Calculated properties

compound; symmetry; method; atomic volume [Å³/atom]
SrAg2Zn; R3m, No. 160; hybrid DFT (HSE06); 25.3